Simulation summary

* amorphous In-Ga oxide (In:Ga = 1:5), O atom (bonded to 2 In and 2 Ga; 3.50 Å from the defect) at an O vacancy (charge +2; the missing O was bonded to 1 In and 2 Ga; nearest metals Ga at 1.9 Å, In at 2.2 Å, Ga at 2.3 Å, Ga at 3.2 Å and Ga at 3.3 Å): HSE06 on r²SCAN geometries (remark: such values missed their lab check; a learned potential made the glass) NQCC C_Q for ¹⁷O 2.98 MHz
* amorphous In-Zn oxide (In:Zn = 2:1), O atom (bonded to 4 In at 2.07 to 2.27 Å), defect-free, quenched sample 3: r²SCAN with semicore states (remark: such values missed their lab check; a learned potential made the glass) NQCC C_Q for ¹⁷O -2.44 MHz
* In-Ga-Zn oxide (amorphous, 2:3:1 metal atomic ratio), O atom (bonded to 3 In; 3.52 Å from the defect) at an O vacancy (charge 0; the missing O was bonded to 2 In and 2 Ga; nearest metals Ga at 1.6 Å, In at 1.8 Å, In at 2.5 Å, Ga at 2.8 Å and Zn at 2.9 Å): HSE06 on r²SCAN geometries (remark: such values missed their lab check; a learned potential made the glass) NQCC C_Q for ¹⁷O 6.08 MHz
* amorphous In-Ga-Zn oxide (In:Ga:Zn = 1:4:1), O atom (bonded to 1 In, 1 Ga and 1 Zn; 3.86 Å from the defect) at an O vacancy (charge +2; the missing O was bonded to 2 Ga and 1 Zn; nearest metals Ga at 1.9 Å, Zn at 2.1 Å, Ga at 2.6 Å, Ga at 3.4 Å and Ga at 3.4 Å): r2SCAN meta-GGA (remark: such values missed their lab check; a learned potential made the glass; includes a lasting rearrangement of the glass) NQCC C_Q for ¹⁷O 5.64 MHz, quadrupole asymmetry parameter η 0.40
* In-Ga-Zn oxide (amorphous, 3:2:1 metal atomic ratio), O atom (bonded to 2 In, 1 Ga and 1 Zn at 1.98 to 2.16 Å), defect-free, melt-quenched sample 6: r²SCAN with semicore states (remark: such values missed their lab check; a learned potential made the glass; the sign means little, as η is near 1) NQCC C_Q for ¹⁷O 1.72 MHz
* a-GaZnO (Ga:Zn = 5:1), O atom (bonded to 3 Ga; 3.14 Å from the defect) at an O vacancy (charge 0; the missing O was bonded to 1 Ga and 2 Zn; nearest metals Ga at 1.5 Å, Zn at 1.6 Å, Zn at 2.5 Å, Ga at 3.2 Å and Ga at 3.5 Å): HSE06 on r²SCAN geometries (remark: such values missed their lab check; a learned potential made the glass) NQCC C_Q for ¹⁷O 6.06 MHz
* amorphous In2O3, O atom (bonded to 4 In; 3.41 Å from the defect) at an O vacancy holding two H (charge 0; as two H on metals; the missing O was bonded to 3 In; nearest metals In at 2.2 Å, In at 2.3 Å, In at 2.4 Å, In at 3.2 Å and In at 3.2 Å): HSE06 on r²SCAN geometries (remark: such values missed their lab check; a learned potential made the glass) NQCC C_Q for ¹⁷O -3.18 MHz
* amorphous In-Ga oxide (In:Ga = 1:2), O atom (bonded to 1 In and 3 Ga; 3.89 Å from the defect) at interstitial H (charge +1; as a hydroxyl; nearest metals Ga at 2.3 Å, Ga at 2.4 Å, In at 2.8 Å, Ga at 3.0 Å and Ga at 3.0 Å): LAK on r²SCAN geometries (remark: such values missed their lab check; a learned potential made the glass) NQCC C_Q for ¹⁷O -2.26 MHz